DFT results

r²SCAN predicts that the point defect Bi$_{Se}$ in hexagonal YSeF (yttrium fluoroselenide) in No. 194 (1 in 18) has a theoretical widest gap near the Fermi level of 1.151 eV and a theoretical gap between filled and empty levels of 0.000 eV.
v2-sregTM predicts that the point defect Ge$_{Si}$ in tetragonal Al$_2$SiSe in No. 122 (1 in 8) has a theoretical widest gap near the Fermi level of 1.298 eV and a theoretical gap between filled and empty levels of 1.298 eV.